rhombohedral Cs4La3PuTe8 (R-3m); r2SCAN+rVV10; Pu atomic magnetic moment μ(Pu) 4.98 μB
CsCu2Mn3Te6 (C2/m); r2SCAN+rVV10; Cu atomic magnetic moment μ(Cu) -0.05 μB